First-principles data

Within r²SCAN-D4//ωB97X-D3(BJ), the reactant complex of the gas-phase ligand exchange TaH(CH3)3Cl + AlH3 → TaH2(CH3)3 + AlH2Cl (singlet) (remark: not checked against measurements) is found to have an enthalpy minus the summed enthalpies of the isolated reactants, all at 298 K of -134.6 kJ mol⁻¹.